Simulation summary

| Compound | Symmetry | System | Functional | Mean magnitude of m<sub>s</sub>(Gd) inside atomic spheres [μ_B] |
|---|---|---|---|---|
| GdTa<sub>0.75</sub>Nb<sub>0.25</sub>O<sub>4</sub> | C2/c | statistically disordered mixed crystal | r2SCAN | 6.87 |